First-principles data

Task: estimate the DFT-r2SCAN result for RbFeF6 in R-3m (on the lattice of RbRuF6).
Answer: total magnetic moment per atom 0.38 μ_B/atom

Task: estimate the DFT-PBEsol result for Pd9NiAg2 in P4/mmm, tetragonal (-2% biaxial strain in the (001) plane) (remark: doubtful: the k-mesh, or the interpolation on it, may be too coarse).
Answer: total magnetic moment per atom 0.11 μ_B/atom